Simulation summary

Within RPA@r²SCAN, NbBaP2 (R-3m, rhombohedral) is found to have an E_form of -0.88 eV per atom.